We ran r2SCAN with HSE06 band edges on crystalline Ta3WN4 on amorphous Al2O3 (remark: a learned potential made the glass; doubtful) and found that its p-SBH is 3.877 eV.